A two-dimensional (2D) nanosheet of trigonal ZrSSe (P3m1) (1 ML) was studied in HSE06@PBE (remark: doubtful), where its ionization potential (IP) equals 6.26 eV.
A (112̄0) slab of trigonal Cd₂SeTe (P3m1) (d_slab = 6.7 Å) was studied in DFT-r2SCAN, where its ionization potential (IP) equals 5.85 eV.
Within DFT-PBEsol, the (010) surface of SnGeN2 (Ima2) (11.5 Å film) is found to have an ionization potential (IP) of 4.51 eV.
Within DFT (LDA), a (010) slab of orthorhombic Cd₃MgO₄ (Amm2) (d_slab = 12.9 Å) is found to have an ionization potential (IP) of 5.89 eV.
A (112̄0) slab of rhombohedral Ca₂PI (R3̄m) (d_slab = 12.9 Å) was studied in DFT-r2SCAN, where its ionization potential (IP) equals 3.95 eV.
Within DFT-PBEsol, a (100) slab of monoclinic Te₈Se (C2) (d_slab = 3.7 Å) is found to have an ionization potential (IP) of 5.00 eV.
Within HSE06@PBE, the (001) surface of alpha-PbO2-type SnO2 (Pbcn) (10.5 Å film) is found to have an ionization potential (IP) of 8.57 eV. Experiment gives SnO2 (P42/mnm) an ionisation energy of 7.9 eV (valence band maximum relative to vacuum).
A (100) slab of monoclinic yttrium niobate (P2₁) (d_slab = 15.3 Å) was studied in DFT-PBEsol, where its ionization potential (IP) equals 6.83 eV.
Within HSE06@PBE, a (112̄0) slab of alpha-germanium telluride (d_slab = 6.2 Å) is found to have an ionization potential (IP) of 4.90 eV.
Within DFT-PBE, a (112̄0) slab of CuPt-ordered AlGaAs₂ (d_slab = 6.0 Å) is found to have an ionization potential (IP) of 5.14 eV.
A two-dimensional (2D) nanosheet of orthorhombic indium(I) iodide (Cmcm) (3-layer) was studied in DFT-PBE, where its ionization potential (IP) equals 4.62 eV.
Within DFT-PBE, a (112̄0) slab of trigonal copper indium telluride (P3m1) (d_slab = 8.8 Å) is found to have an ionization potential (IP) of 4.54 eV.